InAl2S4 [Fd-3m, cubic] by r2SCAN -> polarization contrast in reflectance at 633 nm 0 points, average interband ε_2 from 800 to 2500 nm 3.6, ⟨σ_abs⟩/V over the 700–1350 nm band for a small sphere in H₂O 23.4 μm² per μm³, ⟨σ_abs⟩/V over the 400–700 nm band for a small sphere in H₂O 3.5 μm² per μm³
CuAgAsP3 [P2_1/c, monoclinic] by r²SCAN+rVV10 -> formation enthalpy -0.05 eV atom⁻¹
ScTiCu3 [I4mm] by r2SCAN -> bulk modulus B_0 122 GPa
ordered BeFeGe0.5Si0.5O4 [R3, rhombohedral] by r²SCAN+U -> volume 11.1 Å3/atom
CuGaAl4Se8(001) surface [P-42m, tetragonal] by r2SCAN (remark: may be polar) -> surface energy γ 0.40 J/m²
tin(II) tetrafluoroborate [P4/nnc, tetragonal] by r²SCAN, calibrated -> ¹¹⁹Sn isomer shift 4.88 mm/s
NaMoO2 [P-1, triclinic], temperature: 300 by r2SCAN -> largest principal value of the r2SCAN BTE lattice thermal conductivity tensor at 300 K 17.60 W/(m K), mean κ_lat at 300 K with no phonon–isotope scattering (r2SCAN phonon BTE) 13.38 W/(m K), four-phonon contribution to the total scattering rate of heat-carrying phonons at 300 K (BTE, r2SCAN) 7.9 %, thermal-conductivity-weighted median phonon mean free path at 300 K from r2SCAN BTE calculations 42.2 nm, r2SCAN phonon thermal conductivity in the a direction at 300 K from Boltzmann transport theory 17.59 W/(m K), b-axis lattice thermal conductivity at 300 K from the Boltzmann transport equation with r2SCAN 15.24 W/(m K)
LaLuWB6 [Pbam, orthorhombic] by r2SCAN -> formation enthalpy -0.57 eV atom⁻¹
Pa5Ni4In [P4/m] by r2SCAN -> calculated density 12.98 g/cm^3, energy above the convex hull of competing phases 13 meV atom⁻¹, cohesive energy per atom 5.61 eV atom⁻¹, D(E_F) 0.97 per eV per atom
Pt3SnO8 [R-3m, rhombohedral], temperature: 300 by r2SCAN -> c-axis lattice thermal conductivity at 300 K from the Boltzmann transport equation with r2SCAN 51.49 W/(m K)
Ca2HgSi [Fm-3m, cubic] by HSE06 -> calculated smallest valence-to-conduction band separation at the same k-point 0.11 eV
titanium borate [C2/c, monoclinic] by r²SCAN+U -> calculated density 3.73 g/cm^3
W3N [R-3c, rhombohedral] by r²SCAN, with independent particles -> film extinction coefficient at 365 nm 2.73, index of refraction of the film at 365 nm 3.42
MgCuSn [F-43m], wavelength: 633, thickness: 10 by PBEsol -> polarization contrast in reflectance at 633 nm 0 points, CIELAB a* − b* 28
CaBeAlSiSb [P3m1] by Meep, on r²SCAN -> extinction ratio of the wire grid at 365 nm 50.0 dB, 365 nm transmittance as a wire-grid polarizer 59 %
SmAc3Be4O10 [P1] by r2SCAN -> volume 11.9 Å3/atom
VFe3 [Fm-3m, cubic] by revTPSS -> highest magnetic moment on any atom 2.49 Bohr magnetons, magnetic polarization J 1.28 T, magnitude of the spin polarisation of the Fermi-level density of states 1 %, magnetic energy difference ΔE = E_other − E_FM (lowest-energy other order) 94 meV per magnetic atom
Ba2Pt2Au [Immm] by isotropic Eliashberg theory in r²SCAN -> isotropic Eliashberg T_c (r2SCAN) 0.0 K
Y5Bi3O12 [Im-3m, cubic] by HSE06 -> calculated smallest valence-to-conduction band separation at the same k-point 3.92 eV, calculated E_g (with SOC) 3.84 eV
Ba7Zr6TiO21 [R-3, rhombohedral] by r2SCAN -> bulk modulus B_0 164 GPa
Cu12Al3Si4 [I-43d, cubic] by r2SCAN -> formation enthalpy -0.02 eV atom⁻¹
Sr2Cu7O9 [P2/m] by HSE06 -> highest magnetic moment on any atom 0.69 Bohr magnetons, magnetic polarization J 0.00 T, magnetic energy difference ΔE = E_other − E_FM (lowest-energy other order) -118.5 meV per magnetic atom
LiGe3N4 [Imm2] by r²SCAN+rVV10 -> formation enthalpy -0.29 eV atom⁻¹
NaAlBiSb3 [Pnma, orthorhombic], temperature: 600, bands: hse06, carriers: holes, doping: 19 by strained cells' levels (r²SCAN, without spin-orbit coupling) -> hole deformation potential 2.5 eV